Calculations on an individual Ni atom on the (10-10) surface of Ru with PBEsol yield a nearest-neighbour distance to Ru at the saddle point for the most facile hop of 2.25 Å, a height above the topmost atom of the clean surface at the saddle point of the lowest-barrier hop of 1.44 Å, an atoms-in-molecules (AIM) charge at the saddle point of the minimum-barrier hop of 0.03 e and an abs(μ_spin) on the adatom (Hirshfeld, easiest-hop saddle) of 0.00 Bohr magnetons.